Computed values

- Zr4PdPt3Si4 (Pm, monoclinic): HSE theoretical band gap 0.00 eV